| Compound | Space group | System | Method | Remark | Ionization potential [eV] | experimental value |
|---|---|---|---|---|---|---|
| Zn<sub>2</sub>CdMg<sub>2</sub>Te<sub>5</sub>(100) | I-4m2, no. 119 | 6.7 Å film | PBEsol | - | 5.3 | - |
| TaKN<sub>2</sub>(110) | I-42d, no. 122 | 8.2 Å film | r2SCAN+rVV10 | - | 3.7 | - |
| AlCdAgTe<sub>3</sub>(010) | Cm, no. 8 | 11.1 Å film | r2SCAN+D4 | - | 5.4 | - |
| La2ZnPtO6 | R-3 | (11-20) surface, 11.4 Å film | HISS+SOC | - | 7.0 | - |
| SrP2 | P21/c | (001) surface, 8.9 Å film | HSE06 | doubtful: the cells may differ in a second way, such as a distortion that only some of them made, so their differences needn't come from the stated change | 3.9 | - |
| ordered MgSe<sub>0.5</sub>Te<sub>0.5</sub>(11-20) | P3m1, no. 156 | 8.8 Å film | HSE06 | - | 6.5 | - |
| magnesium sulphate(110) | I4<sub>1</sub>/amd, no. 141 | 11.6 Å film | r2SCAN | - | 8.3 | - |
| antifluorite magnesium silicide(111) | - | 7.3 Å film | HSE06@PBE | - | 3.7 | - |
| CuAl2AsSe2 | I-4m2 | (100) surface, 3.9 Å film | r2SCAN | - | 4.9 | - |
| HgPb<sub>2</sub>S<sub>3</sub>(100) | C2/m, no. 12 | 6.0 Å film | r2SCAN+SOC | - | 4.7 | - |
| SnCsSb(11-20) | P6<sub>3</sub>mc, no. 186 | 9.0 Å film | SCAN+rVV10 | - | 3.4 | - |
| Th<sub>2</sub>N<sub>2</sub>Se(11-20) | P-3m1, no. 164 | 8.0 Å film | mBEEF | - | 4.3 | - |
| copper iodide | P-3m1, no. 164 | 2D sheet, 3 layers | HISS+SOC | - | 5.6 | CuI (F-43m): ionisation energy = 6 eV (photoemission threshold) |
| ZnHgCdTe<sub>3</sub>(11-20) | P3m1, no. 156 | 4.5 Å film | HSE06@PBE | - | 5.7 | - |
| HgZn4S4Se | Imm2 | (100) surface, 5.8 Å film | r2SCAN | - | 5.9 | - |
| CaAgSb | Pnma | (010) surface, 4.6 Å film | HSE06 | - | 4.1 | - |
| CdHg3ZnTe5 | Imm2 | (100) surface, 4.5 Å film | HSE06 | - | 5.5 | - |
| ZrGeSSe<sub>3</sub> | Cmc2<sub>1</sub>, no. 36 | 2D sheet, 2 layers | r2SCAN+D3(BJ) | - | 5.2 | - |
| CdCa<sub>2</sub>I<sub>6</sub> | P-31m, no. 162 | 2D sheet, 4 layers | rVV10 | - | 6.5 | - |
| thallium(I) periodate(100) | I4<sub>1</sub>/a, no. 88 | 8.8 Å film | HSE06 | - | 8.1 | - |
| IrSbTe(001) | P2<sub>1</sub>3, no. 198 | 12.8 Å film | vdW-DF-cx | - | 5.0 | - |
| RbAlSbH | R3m | (11-20) surface, 17.5 Å film | r2SCAN | - | 3.8 | - |
| cadmium(II) oxide(101) | I4/m, no. 87 | 10.4 Å film | r2SCAN | - | 5.9 | - |
| LiH2N | - | Ni substituting for Li in a sheet, 25% Ni | MS2 | - | 4.0 | - |